DFT results

DFT-PBEsol gives trigonal GaAl2P3 in P3m1, no. 156 (remark: without LO-TO splitting) an ω_max(Γ) of 441 cm-1.